DFT results

Calculations on an O vacancy with added H and F near the interface of Si4O5N2 on Si(001) (0.3 Å into the amorphous Si4O5N2 from interface 1) with HISS (remark: one site in one model; its depth differs with its charge; not checked against measurements) yield a fixed-charge (q = 0) binding energy relative to free H and F atoms, positive if bound of 7.99 eV, a binding energy (positive if bound) relative to a free H atom and a free F atom (Fermi level at the VBM of Si) of 7.99 eV, a binding energy (positive if bound) relative to a free H atom and a free F atom (Fermi level at mid-gap of Si) of 7.99 eV and a binding energy (positive if bound) relative to a free H atom and a free F atom (Fermi level at the CBM of Si) of 7.99 eV.